Calculated properties

Calculations on MgO2Zn (P3m1) (under +1.5% shear between [1-100] and [11-20]) with HSE06@PBE yield a calculated band gap of 3.44 eV. Experimentally, Mg0.5Zn0.5O (alloy) has a band gap of 4.5 eV (film).
Calculations on MgZn2S2Se (P3m1) (+3% biaxial strain in the (0001) plane) with vdW-DF-C09 yield a calculated band gap of 1.67 eV.